| formula | space group | system | method | remark | result |
|---|---|---|---|---|---|
| aqueous cleavage of the Si-O bond of Si(OSi(OH)3)F2-OSi(OH)3 (a cluster model of SiO2) by HF | - | 3 additional explicit H₂O, etchant at 1 mol L⁻¹, associative reaction path | ωB97M-V/SMD//B3LYP-D4 | this method missed its lab check | largest free energy barrier at 25 °C measured from the reactants or any preceding minimum 36.1 kJ mol⁻¹; log10 of the reaction rate per bond in 1/s from the Eyring equation at 25 °C with 1 M etchant 6.5; base-10 logarithm of the second-order rate constant per bond in L/(mol·s) from the Eyring equation at 25 °C and infinite dilution 6.5 |
| O + Au system (two neutral atoms in free space) | - | lowest-energy state found, zero impact parameter, as a function of c.m. collision energy | scalar-relativistic r2SCAN | not checked against measurements | classical turning point at 1000 eV 0.4939 Å; classical turning point at 3000 eV 0.3337 Å |
| aqueous-phase reaction of HF2⁻ with the hydrogen-terminated Si9 cluster of Si(100) that cleaves the SiH-Si bond under the surface dimer | - | explicit solvation by 3 extra waters, 1 molar etchant, direct channel, not via an adduct | r2SCAN-D4/SMD//B3LYP-D4 | this method missed its lab check; the change with temperature is unreliable; a lower path may exist | log10 of the reaction rate per bond in 1/s from the Eyring equation at 80 °C with 1 M etchant -5.1 |
| H2O adsorption on clean Ia-3 Y2O3(111) | - | coverage 0.52 per nm², reacted: split into OH (on Y) and H (on O), 1 O-H bond opened | ωB97M-V//r2SCAN+rVV10 | other products may be lower | reactive adsorption energy from the gas (negative if exothermic) -2.60 eV |
| substitutional nitrogen impurity (N_O) in amorphous In-Ga-Zn-O of composition In:Ga:Zn = 5:1:6 | - | O site originally coordinated by three Zn at 1.94, 1.97 and 2.03 Å and one In at 2.10 Å | HISS | a learned potential made the glass; not checked against measurements, and a related check on crystals missed; a single hole may be bound too weakly; one site in one model | correlation energy U 0.11 eV |
| Cu | Fm-3m, #225 | bound vacancy–nitrogen pair, equilibrated vacancies, P_NH3 = P_H2 = 1 bar, provided no compound phase forms | RPBE on rescaled r2SCAN geometries | not checked against measurements | common logarithm of the equilibrium N-to-host atom ratio in solid solution at 100 °C -45.3; common logarithm of the equilibrium N-to-host atom ratio in solid solution at 400 °C -24.1; common logarithm of the equilibrium N-to-host atom ratio in solid solution at 800 °C -14.1 |
| Al2O3 (amorphous, bare surface) | - | tetrakis(dimethylamido)hafnium adsorbed on a full inhibitor layer of (dimethylamino)trimethylsilane (bound by SiMe3(NMe2) → SiC4H12N* + CH3*; 0.9 per nm²), 1.11 nm² supercell, gas pressure 10 Pa | transition-state theory on ωB97M-V//r2SCAN+rVV10 | not checked against measurements; one patch of a glass that a learned potential made; with estimated vibrations | base-10 logarithm of the equilibrium fractional coverage of the intact adsorbate at 250 °C, without reactions -4.1 |
| In3AlAs4 | P-43m, #215 | substitutional O on the As site, alloy with an ordered atomic arrangement | r2SCAN+rVV10 | - | QTAIM charge of the O atom with the defect in the +1 charge state -1.47 e; QTAIM charge of the O atom with the defect in the -1 charge state -1.52 e |